{"compound": "c-silicon", "system": "complex of Se on a lattice site and S on a lattice site, charge +2, atom: S with 3 Si at 2.28 to 2.29 Å, part of the defect", "method": "r²SCAN ΔSCF", "remark": "such values missed their lab check, which had only other elements; one k-point can split like atoms by about 0.3 eV", "initial-state part of the S 2p shift (relative to S on Si's site at charge 0) [eV]": 0.13}